Relaxed structures from a DFT study of Sn on Ge's site next to interstitial F in SiGe (F-43m); an ordered alloy

They can include metastable forms, forms that only their symmetry keeps from distorting, and reference structures, such as a clean host or a free molecule. Many lattices were held, and may come from another functional. Learned potentials proposed many of the starting structures, and made any amorphous part.

A supercell with the defect (1 F, 31 Ge, 32 Si and 1 Sn atoms, charge +1), relaxed in r2SCAN:
65
Lattice="-0.0001 0 -11.0936 11.0935 0 0.0001 0 -11.0935 0" pbc="T T T"
Ge 8.315 -8.309 -11.076
Ge 0.002 -5.545 -11.091
Ge 2.823 -2.82 -11.058
F 0.353 -10.321 -9.965
Si 6.934 -9.711 -9.712
Si 4.151 -6.945 -9.698
Si 9.73 -6.928 -9.698
Si 1.39 -4.173 -9.703
Si 6.859 -4.231 -9.691
Si 4.181 -1.38 -9.703
Si 9.532 -1.593 -9.648
Si 1.627 -9.412 -9.363
Ge 8.335 -11.08 -8.331
Ge 5.562 -8.319 -8.318
Ge 8.326 -5.55 -8.321
Ge 2.796 -5.527 -8.307
Ge 0.019 -2.792 -8.313
Ge 5.559 -2.766 -8.307
Ge 2.861 -0.002 -8.25
Ge 0.031 -8.147 -8.157
Si 4.208 -9.693 -6.897
Si 9.737 -9.695 -6.938
Si 6.94 -6.929 -6.935
Si 9.71 -4.157 -6.934
Si 4.175 -4.145 -6.926
Si 1.389 -1.372 -6.937
Si 6.956 -1.369 -6.939
Si 1.433 -6.819 -6.822
Ge 8.318 -8.332 -5.561
Ge 2.77 -2.772 -5.554
Ge 8.323 -2.776 -5.554
Ge 5.564 -0.008 -5.562
Ge 0.008 -11.09 -5.548
Ge 2.799 -8.311 -5.526
Ge 5.553 -5.547 -5.545
Ge 11.074 -5.5 -5.506
Si 1.392 -9.703 -4.172
Si 6.889 -9.695 -4.203
Si 9.695 -6.926 -4.182
Si 1.392 -4.16 -4.162
Si 6.937 -4.16 -4.165
Si 4.184 -1.389 -4.196
Si 9.704 -1.382 -4.177
Si 4.174 -6.926 -4.144
Ge 8.239 0 -2.861
Ge 2.828 -11.074 -2.828
Ge 0.012 -8.289 -2.819
Ge 5.554 -8.32 -2.763
Ge 8.316 -5.558 -2.782
Ge 2.775 -5.546 -2.768
Ge 5.54 -2.782 -2.785
Ge 11.085 -2.807 -2.803
Si 9.556 -9.587 -1.566
Si 1.572 -1.52 -1.515
Si 4.173 -9.719 -1.384
Si 1.375 -6.925 -1.39
Si 6.939 -6.934 -1.381
Si 4.178 -4.18 -1.385
Si 9.696 -4.183 -1.39
Si 6.918 -1.395 -1.404
Sn 10.696 -0.434 -0.464
Ge 2.778 -8.314 -0.022
Ge 5.52 -5.594 -0.005
Ge 8.198 -2.899 -0.02
Ge 5.559 -0.006 -0.002

A supercell with the defect (1 F, 31 Ge, 32 Si and 1 Sn atoms, charge +1), relaxed in HSE06:
65
Lattice="-0.0001 0 -11.0936 11.0935 0 0.0001 0 -11.0935 0" pbc="T T T"
Ge 8.312 -8.31 -11.074
Ge 0.002 -5.546 -11.09
Ge 2.822 -2.819 -11.056
F 0.403 -10.313 -10.028
Si 6.932 -9.711 -9.71
Si 4.16 -6.936 -9.695
Si 9.727 -6.928 -9.698
Si 1.389 -4.173 -9.703
Si 6.863 -4.227 -9.69
Si 4.179 -1.379 -9.701
Si 9.533 -1.585 -9.644
Si 1.639 -9.406 -9.365
Ge 8.328 -11.081 -8.325
Ge 5.563 -8.319 -8.315
Ge 8.326 -5.55 -8.319
Ge 2.795 -5.529 -8.306
Ge 0.019 -2.792 -8.312
Ge 5.558 -2.767 -8.307
Ge 0.026 -8.157 -8.163
Ge 2.862 -0.003 -8.244
Si 4.207 -9.691 -6.895
Si 9.733 -9.697 -6.936
Si 6.941 -6.928 -6.933
Si 9.71 -4.157 -6.933
Si 4.173 -4.145 -6.926
Si 1.388 -1.373 -6.934
Si 6.95 -1.372 -6.936
Si 1.43 -6.827 -6.828
Ge 8.32 -8.33 -5.557
Ge 2.771 -2.771 -5.551
Ge 8.322 -2.777 -5.551
Ge 5.559 -0.009 -5.559
Ge 0.006 -11.092 -5.545
Ge 2.797 -8.313 -5.524
Ge 5.553 -5.547 -5.543
Ge 11.076 -5.505 -5.509
Si 1.39 -9.704 -4.171
Si 6.886 -9.693 -4.206
Si 9.697 -6.926 -4.178
Si 1.394 -4.165 -4.166
Si 6.936 -4.16 -4.163
Si 4.18 -1.388 -4.19
Si 9.703 -1.383 -4.173
Si 4.173 -6.926 -4.144
Ge 8.233 -0.001 -2.864
Ge 2.823 -11.075 -2.822
Ge 0.011 -8.293 -2.815
Ge 5.553 -8.32 -2.762
Ge 8.317 -5.558 -2.78
Ge 2.775 -5.547 -2.766
Ge 5.54 -2.782 -2.782
Ge 11.087 -2.815 -2.808
Si 9.546 -9.589 -1.57
Si 1.561 -1.524 -1.517
Si 4.172 -9.717 -1.382
Si 1.375 -6.927 -1.387
Si 6.938 -6.934 -1.381
Si 4.177 -4.178 -1.385
Si 9.697 -4.181 -1.389
Si 6.918 -1.394 -1.401
Sn 10.68 -0.44 -0.473
Ge 2.795 -8.299 -0.018
Ge 5.526 -5.588 -0.005
Ge 8.203 -2.894 -0.017
Ge 5.558 -0.006 0

A supercell with the defect (1 F, 31 Ge, 32 Si and 1 Sn atoms, charge +1), relaxed in PBEsol:
65
Lattice="-0.0001 0 -11.0936 11.0935 0 0.0001 0 -11.0935 0" pbc="T T T"
Ge 8.316 -8.312 -11.074
Ge 0.001 -5.545 -11.091
Ge 2.832 -2.832 -11.051
F 0.299 -10.311 -9.938
Si 6.935 -9.713 -9.711
Si 4.141 -6.959 -9.7
Si 9.729 -6.929 -9.698
Si 1.39 -4.176 -9.701
Si 6.849 -4.238 -9.688
Si 9.533 -1.598 -9.654
Si 4.185 -1.383 -9.703
Si 1.615 -9.412 -9.359
Ge 8.343 -11.079 -8.334
Ge 5.562 -8.319 -8.319
Ge 2.8 -5.529 -8.309
Ge 8.327 -5.549 -8.322
Ge 0.023 -2.789 -8.314
Ge 5.562 -2.764 -8.302
Ge 2.858 -0.007 -8.258
Ge 0.027 -8.135 -8.145
Si 4.205 -9.694 -6.905
Si 9.738 -9.694 -6.937
Si 6.941 -6.928 -6.936
Si 9.711 -4.154 -6.937
Si 4.176 -4.146 -6.926
Si 1.391 -1.371 -6.936
Si 6.964 -1.366 -6.941
Si 1.441 -6.809 -6.812
Ge 8.315 -8.335 -5.561
Ge 2.769 -2.774 -5.555
Ge 8.325 -2.776 -5.551
Ge 5.563 -0.008 -5.57
Ge 0.008 -11.091 -5.547
Ge 2.8 -8.317 -5.527
Ge 5.554 -5.548 -5.544
Ge 11.072 -5.492 -5.501
Si 1.392 -9.705 -4.171
Si 6.882 -9.693 -4.207
Si 9.692 -6.926 -4.185
Si 1.391 -4.154 -4.155
Si 6.937 -4.16 -4.164
Si 4.189 -1.393 -4.203
Si 9.706 -1.382 -4.173
Si 4.175 -6.928 -4.146
Ge 8.238 -11.092 -2.866
Ge 2.839 -11.073 -2.836
Ge 0.015 -8.284 -2.823
Ge 5.557 -8.317 -2.76
Ge 8.32 -5.555 -2.782
Ge 2.778 -5.544 -2.77
Ge 5.544 -2.779 -2.784
Ge 11.089 -2.795 -2.787
Si 9.552 -9.579 -1.577
Si 1.593 -1.513 -1.505
Si 4.177 -9.72 -1.385
Si 1.375 -6.92 -1.393
Si 6.946 -6.935 -1.381
Si 4.184 -4.183 -1.388
Si 9.698 -4.179 -1.387
Si 6.924 -1.392 -1.404
Sn 10.692 -0.438 -0.484
Ge 2.765 -8.327 -0.029
Ge 5.516 -5.605 -0.006
Ge 8.19 -2.907 -0.02
Ge 5.561 -0.008 -0.002

A supercell with the defect (1 F, 31 Ge, 32 Si and 1 Sn atoms, charge +1), relaxed in RPBE:
65
Lattice="-0.0001 0 -11.0936 11.0935 0 0.0001 0 -11.0935 0" pbc="T T T"
Ge 8.318 -8.311 -11.071
Ge 0.001 -5.544 -11.092
Ge 2.832 -2.829 -11.05
F 0.303 -10.32 -9.932
Si 6.935 -9.713 -9.71
Si 4.14 -6.96 -9.7
Si 9.731 -6.928 -9.697
Si 1.39 -4.176 -9.701
Si 6.847 -4.241 -9.688
Si 9.528 -1.601 -9.653
Si 4.186 -1.382 -9.703
Si 1.62 -9.408 -9.356
Ge 8.342 -11.079 -8.334
Ge 5.563 -8.318 -8.319
Ge 2.8 -5.529 -8.309
Ge 8.327 -5.548 -8.322
Ge 0.023 -2.787 -8.316
Ge 5.563 -2.764 -8.303
Ge 2.862 -0.007 -8.255
Ge 0.028 -8.131 -8.143
Si 4.207 -9.692 -6.903
Si 9.738 -9.693 -6.938
Si 6.941 -6.927 -6.936
Si 9.711 -4.152 -6.938
Si 4.177 -4.145 -6.927
Si 1.391 -1.371 -6.937
Si 6.964 -1.367 -6.94
Si 1.442 -6.807 -6.809
Ge 8.316 -8.334 -5.561
Ge 2.769 -2.774 -5.556
Ge 8.325 -2.776 -5.551
Ge 5.562 -0.01 -5.569
Ge 0.007 -11.09 -5.548
Ge 2.801 -8.315 -5.526
Ge 5.554 -5.547 -5.545
Ge 11.07 -5.491 -5.501
Si 1.392 -9.704 -4.173
Si 6.881 -9.691 -4.208
Si 9.692 -6.926 -4.184
Si 1.393 -4.156 -4.157
Si 6.937 -4.16 -4.164
Si 4.187 -1.394 -4.201
Si 9.707 -1.382 -4.172
Si 4.176 -6.927 -4.144
Ge 8.236 -11.091 -2.867
Ge 2.837 -11.072 -2.835
Ge 0.016 -8.284 -2.824
Ge 5.557 -8.317 -2.759
Ge 8.319 -5.556 -2.781
Ge 2.778 -5.544 -2.769
Ge 5.543 -2.78 -2.784
Ge 11.091 -2.798 -2.792
Si 9.552 -9.577 -1.577
Si 1.593 -1.516 -1.507
Si 4.176 -9.72 -1.385
Si 1.375 -6.921 -1.392
Si 6.947 -6.935 -1.379
Si 4.183 -4.182 -1.387
Si 9.698 -4.179 -1.389
Si 6.924 -1.393 -1.404
Sn 10.682 -0.449 -0.494
Ge 2.766 -8.326 -0.031
Ge 5.514 -5.607 -0.006
Ge 8.186 -2.91 -0.02
Ge 5.561 -0.007 -0.003
